DFT results

gaseous AlF3(NCMe)⁺, doublet, cation of: (acetonitrile)trifluoroaluminium
functional: ωB97X-D3(BJ)
Hirshfeld atomic charge of Al: 0.81 e
min. signed Hirshfeld charge on one F atom: -0.26 e
highest net charge on an individual fluorine atom from Hirshfeld population analysis: -0.02 e
Hirshfeld charge on the acetonitrile ligand: 0.49 e
Hirshfeld spin population ρ$_{spin}$(Al): 0.00
lowest Hirshfeld atomic spin density among the F atoms: 0.00

Cl-covered Ag(111) at a coverage of 4.6 Cl atoms/nm², starting from the clean surface, 0.86 nm² supercell
functional: r²SCAN+rVV10
remark: from a provisional projection
mean Cl-Ag ICOHP (added Cl bonded to 3 Ag, in an hcp hollow): -0.94 eV
mean Cl-Ag bond order ICOBI (added Cl bonded to 3 Ag, in an hcp hollow): 0.15

F_O in the TiN(001)/a-Ta$_{2}$O$_{5}$/TiN(001) stack with 5.2 excess O per nm², 2.0 angstrom from the electrode's outer atomic plane at interface no. 1, bonding partners 1 Ta and 1 Ti, 8.6×10¹³ per square centimetre
functional: r2SCAN
remark: one site in one model
Bader electron transfer from the defect to the electrode: 0.35
d(F–Ta), shortest bond of the F atom: 1.99 Å
Bader charge of the F atom: -0.76 e

fluorine-terminated m-ZrO$_{2}$($\bar{1}$11) with a F surface density of 18.0 nm⁻², ligand transfer F* + SiCl2(CH3)2 → Cl* + SiFCl(CH3)2, which hands Cl to a top Zr atom (originally bonded to 5 F and 3 O), 1.33 nm² supercell
functional: r²SCAN+rVV10
remark: this method missed its lab check on barriers; the product has a lower form; the starting site has a lower form; the surface is metastable, as it has a lower form
E$_{a}$,overall (largest rise from any state to a later one, incl. desorption): 1.29 eV

single F-for-O substitution in amorphous-phase InGaZnO$_{4}$, O site with Zn–O = 1.91 Å and In–O = 2.16, 2.16, 2.29 Å before defect formation, E$_{F}$ = E$_{CBM}$, chemical potentials from ½F$_{2}$ and ½O$_{2}$
functional: HSE06
remark: a learned potential made the glass; not checked against measurements; one site in one model; includes a lasting rearrangement of the glass
E$_{f}$ (q = -1): 1.40 eV

Mo(110) with 0.9×10¹⁴ F/cm² on its terrace, etch step *MoF2 + *F → MoF3(g) (the Mo is an adatom, and takes F from the terrace), 1.12 nm² supercell
functional: r²SCAN+rVV10
remark: not checked against measurements
reaction energy to the adsorbed product in its most stable configuration found: 0.51 eV

O$_{2}$ on β-Si$_{3}$N$_{4}$(0001) with surface coverages of 6.0 NH$_{2}$/nm² and 6.0 NH/nm², adsorbed as the whole molecule, 0.67 per square nanometre
functional: HSE06-D3//r²SCAN+rVV10
remark: not checked against measurements
ΔE$_{ads}$ (negative means binding): -0.10 eV

five-coordinate site of α-AlF$_{3}$(01$\bar{1}$2), ligand transfer F* + AlCl3 → Cl* + AlFCl2, which hands Cl to a top Al atom (originally bonded to 5 F), 1.92 nm² supercell
functional: HSE06-D3(BJ)//r²SCAN+rVV10
remark: not checked against measurements
E$_{ads}$ of the reactant prior to reaction (more negative = stronger binding): -2.70 eV

the reactant complex of the gas-phase reaction HfCpCl3 + cyclo[NHSiH2NHSiH2] → Hf(NHSiH2NHSiH2(cyclo[CHCHCHCHCH]))Cl3, singlet; second reactant: a molecular model of a silazane ring of two Si; surface modeled: silicon nitride
functional: ωB97M-V//ωB97X-D3(BJ)
remark: not checked against measurements; a structure keeps a stray imaginary mode
enthalpy minus the summed enthalpies of the isolated reactants, all at 298 K: -62.8 kJ/mol

SiPh(OMe)3 adsorbed on dried amorphous SiO2, with strained, exposed Si and 1.4 free OH per nm², adsorbed as the whole molecule, 0.69 per square nanometre
functional: r²SCAN+rVV10
remark: one small patch, and a learned potential made the glass; the surface is metastable, as it has a lower form; at best metastable, as a reacted form is lower in r2SCAN+rVV10
shortest adsorbate–surface O–Si distance: 1.83 Å
d$_{min}$(H···O) for O-H···O hydrogen bonds donated by the surface: 1.90 Å
largest change in Si-O bond length on adsorption: 0.090 Å
largest change in C-O bond length on adsorption: 0.058 Å
largest change in Si-C bond length on adsorption: -0.012 Å

the gas-phase dissociative ionization e⁻ + TaCl4(dmae) → TaCl3(dmae) + Cl⁺ + 2 e⁻, dmae: 2-dimethylaminoethoxo
functional: r²SCAN-D4//ωB97X-D3(BJ)
remark: not checked against measurements
thermodynamic threshold energy at 0 K: 17.12 eV

dissociation of adsorbed AlH(CH$_{3}$)$_{2}$ into adsorbed Al(CH$_{3}$)$_{2}$ and H on Al/Ni-terminated NiAl(110) with 12.8 preadsorbed Al atoms per nm², supercell area of 0.94 nm²
functional: harmonic transition-state theory on optB88-vdW//rev-vdW-DF2
remark: the same calculation in rev-vdW-DF2 missed its lab check on clean surfaces' barriers; an adsorbed state may be short-lived; the surface itself rearranges
300 °C reverse rate constant per site at unit coverages, log10(k/s⁻¹): 13.1